First-principles data

Calculations on ScInSnF6 (space group P3, No. 143) with r²SCAN+rVV10 (remark: doubtful) yield an effective mass of electrons of 0.89 m₀. With r²SCAN, we obtain for Cd4HgS3Se2 (space group R3m, No. 160) an effective mass of electrons of 0.09 m₀. With PBEsol, we obtain for Zn2ZrTi3O10 (space group Cm, No. 8) (remark: doubtful) an effective mass of electrons of 2.69 m₀. With PBEsol, we obtain for K2TeI3Br (space group Fmm2, No. 42) an effective mass of electrons of 0.43 m₀. Calculations on a nanosheet of CaSb2O4 (space group C2/m, No. 12) (thickness of 2 layers) with HSE06+D3(BJ) yield an effective mass of electrons of 0.70 m₀. With rev-vdW-DF2, we obtain for Al5P4Sb (space group I-4) (remark: doubtful) an effective mass of electrons of 0.32 m₀. With PBEsol, we obtain for LaYCu2O4 (space group P-3m1, No. 164) an effective mass of electrons of 0.85 m₀. With LAK, we obtain for InGaS3 (space group Cmc2_1, No. 36) an effective mass of electrons of 0.29 m₀. Calculations on BaMg2Bi2 (space group I4/mmm, No. 139) with AM05 (remark: doubtful: the gap is so narrow that the bands may be inverted) yield an effective mass of electrons of 0.26 m₀. With PBEsol, we obtain for Y2SSeH2 (space group P-3m1, No. 164) an effective mass of electrons of 0.27 m₀. With PBEsol+U, we obtain for ZnIn4P4S (space group R3m, No. 160) an effective mass of electrons of 0.06 m₀. Calculations on BaCaMo2O8 (space group I-4, No. 82) with TASK (remark: doubtful) yield an effective mass of electrons of 3.74 m₀. With PBEsol, we obtain for MgCN2 (magnesium carbodiimide) (space group R-3m, No. 166) an effective mass of electrons of 0.94 m₀. Calculations on Ag2Ga2S3O (space group C2) with PBEsol yield an effective mass of electrons of 0.14 m₀. Calculations on Hf2Ni2AlSb (space group I-42d, No. 122) with HISS+SOC yield an effective mass of electrons of 0.38 m₀. With TPSS, we obtain for AgBC4P2N2 (space group Cmm2) an effective mass of electrons of 2.68 m₀. With r²SCAN, we obtain for zincblende cadmium(II) telluride an effective mass of electrons of 0.09 m₀. Measurements on it find an electron mass of 0.096 m_e (cubic). With MS1, we obtain for As2Se3 (space group P-3m1) an effective mass of electrons of 0.14 m₀. Measurements on As2Se3 (phase not stated) find an electron mass of 0.36 m_e. Calculations on Cd2Hg2ZnSe2S3 (space group Cm, No. 8) with PBEsol+D3 (remark: doubtful: the gap is so narrow that the bands may be inverted) yield an effective mass of electrons of 0.04 m₀. With PBEsol, we obtain for AgAl3AsPTe2 (space group I2_12_12_1, No. 24) an effective mass of electrons of 0.38 m₀. Calculations on SiGe3C6 (space group Cm, No. 8) with r²SCAN yield an effective mass of electrons of 0.45 m₀. With r²SCAN, we obtain for CdMgZn4O6 (space group Cm, No. 8) an effective mass of electrons of 0.21 m₀. Calculations on In4TeS3 (space group Pm) with PBEsol yield an effective mass of electrons of 0.30 m₀. Calculations on AuI (aurous iodide) (space group C2/m, No. 12) with MS0 yield an effective mass of electrons of 0.35 m₀. With LDA, we obtain for Al3GaTe10 (space group P1, No. 1) an effective mass of electrons of 0.48 m₀. With PBEsol, we obtain for Li2BrI (space group I-42d, No. 122) an effective mass of electrons of 0.36 m₀. With HSE06+D3, we obtain for a sheet of ZnPS3 (space group P-1) (2 layers) (remark: doubtful) an effective mass of electrons of 0.63 m₀. With r²SCAN, we obtain for Pb2CdSn2S5 (space group R-3m, No. 166) (remark: doubtful) an effective mass of electrons of 0.30 m₀. Calculations on In2GaTeSe2 (space group Cm, No. 8) with r²SCAN+D3(BJ) yield an effective mass of electrons of 0.12 m₀. With HSE06, we obtain for PbO (plumbous oxide) (space group P6_3mc, No. 186) an effective mass of electrons of 0.52 m₀. Calculations on LiSr4Ta3O12 (space group Im-3m) with r²SCAN yield an effective mass of electrons of 0.73 m₀. With PBEsol+U, we obtain for SrMnF6 (space group R-3m, No. 166) (remark: doubtful) an effective mass of electrons of 1.91 m₀.